First-principles data

Formula; Space group; Case; Method; Result
zinc-blende GaAs; F-43m; -2.4% biaxial strain in the (001) plane, other dimensions held; PET-OMat-S (machine-learned potential); lowest Γ-point phonon frequency excluding acoustic modes (imaginary reported as negative) 266.3 cm-1
trigonal ordered Mg₀.₅Zn₀.₅O; P3m1; (0001) plane strained biaxially by -0.75%; PBEsol+D3(BJ); average volume per atom 11.6 Å³ per atom